Computed values

Within LAK, ZrSi [Fm-3m] (remark: doubtful: it includes the strain energy of another functional's geometry) is found to have a formation energy of -0.66 eV per atom. As measured, ZrSi (orthorhombic) has a formation enthalpy of -35.4 kcal/mol.

trigonal Y₂TiAl₉ [P-3m1, trigonal] was studied in MS-B86bl, where its formation energy equals -0.39 eV per atom.

Within DFT (LDA), hexagonal TaRhNi [P6₃/mmc, hexagonal] is found to have a formation energy of -0.45 eV per atom.

Cs2PtF4Cl2 [I4/mmm] was studied in PET-MAD-S 1.6+D3(BJ) (machine-learned potential), where its formation energy equals -2.14 eV per atom.

Within OFR2, tetragonal Ti₃Ni [P4/mmm, tetragonal] is found to have a formation energy of -0.20 eV per atom.

cubic Rb₂AgAlCl₆ [Fm-3m, cubic] was studied in DFT (PBEsol), where its formation energy equals -1.57 eV per atom.

Within DFT (LDA), trigonal MgZn₇S₈ [P3m1, trigonal] is found to have a formation energy of -0.95 eV per atom.

Within AM05, monoclinic YAgTe₂ [P2/m, monoclinic] is found to have a formation energy of -0.89 eV per atom.

tetragonal CaPd₃Ge [P4mm, tetragonal] was studied in hybrid DFT (HSE06), where its formation energy equals -0.81 eV per atom.

Within PET-OMat-S (machine-learned potential), AgZnInSe3 [Cm] is found to have a formation energy of -0.51 eV per atom.

Nb4CN [P-3m1] was studied in r²SCAN+SOC, where its formation energy equals -0.78 eV per atom.

Within DFT (r2SCAN), tetragonal InAl₄Sb₅ [I-4, tetragonal] is found to have a formation energy of -0.26 eV per atom.

Within r²SCAN+rVV10, tetragonal SrZnW₂O₈ [I-4, tetragonal] is found to have a formation energy of -2.42 eV per atom.

TiHfZr2 [Cmmm] was studied in OFR2 (remark: doubtful: it includes the strain energy of another functional's geometry), where its formation energy equals 0.10 eV per atom.

Within DFT (PBEsol), trigonal YBiO₂S [P3m1, trigonal] is found to have a formation energy of -2.16 eV per atom.

tetragonal Ti₂NiPd₅ [I4/mmm, tetragonal] was studied in PET-OMat-S (machine-learned potential), where its formation energy equals -0.59 eV per atom.

Within OFR2, tetragonal MoZrCrRu [P4mm, tetragonal] is found to have a formation energy of -0.06 eV per atom.

tetragonal BaCo₂Sn₂ [I4/mmm, tetragonal] was studied in vdW-DF-cx (remark: doubtful: it includes the strain energy of another functional's geometry), where its formation energy equals -0.20 eV per atom.

cubic YLaAgCu [F-43m, cubic] was studied in PET-OMat-S (machine-learned potential), where its formation energy equals -0.22 eV per atom.

Ba2SrAu [P4/mmm] was studied in AM05, where its formation energy equals -0.33 eV per atom.

trigonal SrSn₂Te₃ [P-3m1, trigonal] was studied in DFT (LDA), where its formation energy equals -0.74 eV per atom.

trigonal Ta₂C (tantalum hemicarbide) [P-31m, trigonal] was studied in DFT (LDA) (remark: doubtful: it includes the strain energy of another functional's geometry), where its formation energy equals -0.59 eV per atom. Experimentally, Ta2C (P-3m1) has a formation enthalpy of -203 kJ/mol (298 K).

monoclinic Pb₆SSe₃Te₂ [C2/m, monoclinic] was studied in DFT (r2SCAN), where its formation energy equals -0.60 eV per atom.

monoclinic Sr₂Ag₄Ga₂SnSi [C2, monoclinic] was studied in MACE-MPA-0 (machine-learned potential), where its formation energy equals -0.30 eV per atom.